crystal	symmetry	theory	result
Ho2Ni3Si5	Ibam, no. 72	r²SCAN	Bader partial charge averaged over Ho sites 1.59 e; Bader partial charge averaged over Ni sites -0.84 e; Bader partial charge averaged over Si sites -0.13 e
AgCaSr2	Pnma, no. 62	r²SCAN	Bader partial charge averaged over Sr sites 1.05 e; Bader partial charge averaged over Ca sites 0.50 e; Bader partial charge averaged over Ag sites -2.60 e
CePS	Pnma, no. 62	r²SCAN	Bader partial charge averaged over Ce sites 1.80 e; Bader partial charge averaged over P sites -0.55 e; Bader partial charge averaged over S sites -1.25 e
Sc2Ag8Zn	C2/m	r²SCAN	Bader partial charge averaged over Sc sites 1.59 e; Bader partial charge averaged over Ag sites -0.42 e; Bader partial charge averaged over Zn sites 0.14 e
Ag2Mg	Cmcm, no. 63	r²SCAN	Bader partial charge averaged over Mg sites 1.55 e; Bader partial charge averaged over Ag sites -0.78 e
Ca2GaSnN	P21/m	r²SCAN	Bader partial charge averaged over Ca sites 1.44 e; Bader partial charge averaged over Ga sites 0.13 e; Bader partial charge averaged over Sn sites -1.18 e; Bader partial charge averaged over N sites -1.83 e
AgInZn	P3m1, no. 156	r²SCAN	Bader partial charge averaged over Ag sites -0.21 e; Bader partial charge averaged over Zn sites 0.12 e; Bader partial charge averaged over In sites 0.09 e
AlCuZr	Imma, no. 74	r²SCAN	Bader partial charge averaged over Zr sites 1.13 e; Bader partial charge averaged over Cu sites -1.32 e; Bader partial charge averaged over Al sites 0.19 e
Cu2Mg3Pd	P-3m1, no. 164	r²SCAN	Bader partial charge averaged over Mg sites 1.57 e; Bader partial charge averaged over Pd sites -2.02 e; Bader partial charge averaged over Cu sites -1.34 e
Br3Cl4CsW3	P-31c, no. 163	r²SCAN+U+rVV10	Bader partial charge averaged over Cs sites 0.88 e; Bader partial charge averaged over W sites 1.13 e; Bader partial charge averaged over Br sites -0.64 e; Bader partial charge averaged over Cl sites -0.58 e
LaPt4Sn3Sr2	P-4m2, no. 115	r²SCAN	Bader partial charge averaged over Sr sites 1.44 e; Bader partial charge averaged over La sites 1.42 e; Bader partial charge averaged over Pt sites -1.32 e; Bader partial charge averaged over Sn sites 0.34 e
AsPt3Sr	P4mm, no. 99	r²SCAN	Bader partial charge averaged over Sr sites 1.44 e; Bader partial charge averaged over Pt sites -0.53 e; Bader partial charge averaged over As sites 0.15 e